Calculated properties

bare Co(0001), surface Co atom (bonded to 2 H and 9 Co; 0.1 Å above the adsorbate-free surface's top heavy atom) beside reacted H2Se (split into Se (on Co) and 2 × H (on Co)), coverage 1.19 per nm² by r2SCAN ΔSCF on r2SCAN+rVV10 geometries (remark: its lab check passed, but had no case like this; other products may be lower; about the mean of a spin-split line) -> Co 2p3/2 binding energy shift relative to the substrate peak -0.03 eV, initial-state Co 2p3/2 chemical shift referenced to the substrate signal -0.04 eV, relaxation contribution to the Co 2p3/2 chemical shift with respect to the substrate peak 0.01 eV